Crystal	Symmetry	System	Method	Remark	Defect formation energy at mid-gap [eV]
novgorodovaite (Ca2(C2O4)Cl2·2H2O)	-	nitrogen atom occupying an oxygen lattice site, site 8j at 0.11 0.32 0.99, in equilibrium with the phases into which the crystal would decompose	r²SCAN with HSE06 band edges	-	3.06
SrCa2BiN	P4/mmm	vacancy on the nitrogen sublattice, in the growth that favours it most	r²SCAN+rVV10 with HSE06 band edges	further charges may be stable	-0.11
Cu2CdGeTe2Se2	C2	magnesium atom occupying a copper lattice site, in the growth that favours it most	r²SCAN+rVV10 with HSE06 band edges	-	0.79
Bi2Se2S	R3m	selenium antisite on the bismuth site, site 3a at 0 0 0, in the growth that favours it most	r²SCAN+rVV10 with HSE06 band edges	further charges may be stable	0.90